Computed values

According to r2SCAN+SOC, a (10-10)-oriented Ca2Pd3Sb surface (P6_3/mmc) (d_slab = 4.8 Å) has a WF of 3.05 eV.

According to DFT (r2SCAN), a (100)-oriented Ag3BrI2 surface (Imm2) (d_slab = 11.3 Å) has a surface formation energy of 0.11 J/m².

According to DD-PBE0, a neutral Al vacancy (VAl) (site 1 of 2) in ordered Sc0.4Al0.6N (Imm2) (periodic cell with 50 atoms) (remark: doubtful) has a calculated largest energy gap near the Fermi level of 1.704 eV.

At the SG4 level, the (10-10) surface of Mg3Y2Cu (P63/mmc) (15.2 Å film) shows a mean density of states in a window of roughly ±0.2 eV centred on E_F of 1.016 states/eV per atom.

At the r2SCAN+rVV10 level, a (110)-oriented Zr5In3 surface (Fmmm) (d_slab = 12.7 Å) shows a calculated electronic band gap of 0.00 eV.

According to r2SCAN+D3(BJ)-ATM, the (110) surface of Ti4RuAg (P4/mmm) (6.4 Å film) has a WF of 4.13 eV.

At the HSE12s level, a neutral Hf vacancy (site 2 of 2) in Hf3TiN4 (P4/mmm) (32-atom cell) shows a mean density of states in a window of roughly ±0.4 eV centred on E_F of 0.286 states/eV per atom.

At the HISS level, Sc5SbTe5 (P-1) shows a mean density of states in a window of roughly ±0.4 eV centred on E_F of 0.323 states/eV per atom.

According to HISS, Ta2PdC (R-3m) has a mean density of states in a window of roughly ±0.4 eV centred on E_F of 0.443 states/eV per atom.

According to DFT (r2SCAN), a (100)-oriented YFe4Ge2 surface (P4_2/mnm) (d_slab = 7.1 Å) (remark: doubtful: it includes the strain energy of another functional's geometry) has a surface formation energy of 1.80 J/m².

According to DFT (PBEsol), LaYRuPd (F-43m) has a ΔH_f of -0.45 eV atom⁻¹.

At the rVV10 level, the (110) surface of PtNiSb4 (P2/m) (12.6 Å film) (remark: doubtful: it includes the strain energy of another functional's geometry) shows a surface formation energy of 0.79 J/m².